Within PBEsol, AsAu2Ba4P [#10] is found to have a bulk modulus of 29 GPa.
Within N12, AlFeMgNb [#216] (remark: doubtful) is found to have a directional harmonic mean hole mass ⟨1/m_h*⟩⁻¹ of 0.578 m_e.
γ-O2Te ([001] axis strained uniaxially by -2%) was studied in PBEsol, where its absorption edge at α = 10 μm⁻¹ equals 3.228 eV, its 589 nm reflectivity equals 20.68 %, its refractive index at 589 nm equals 2.668, its k (589 nm) equals 0.000, its refractive index at 193 nm equals 2.018 and its k (193 nm) equals 1.726. Experiment gives unstrained O2Te (phase not stated) a refractive index of 2.35 (visible).
WTa3Te8 [P-6m2] was studied in rev-vdW-DF2, where its ΔH_f equals -0.2 eV per atom.
Within HISS, PtSe6Ti2 [#12] (under 1.5 GPa pressure) (remark: doubtful) is found to have a calculated minimum direct band gap of 0.358 eV.
KCuC2 [P4/mmm] was studied in r2SCAN, where its absorption edge at α = 10 μm⁻¹ equals 2.229 eV, its 589 nm reflectivity equals 21.05 %, its refractive index at 589 nm equals 2.692, its k (589 nm) equals 0.087, its refractive index at 193 nm equals 1.494 and its k (193 nm) equals 0.343.
Within DD-r²SCANH+SOC, C6H6Se4 [P21] (at 0.5 GPa) is found to have a calculated minimum direct band gap of 2.241 eV.
C5H5Br2N [Pca21] (at 1.5 GPa) was studied in r²SCAN+D3(BJ) (remark: without LO-TO splitting), where its highest-frequency Γ mode without LO–TO splitting equals 3231 cm^-1.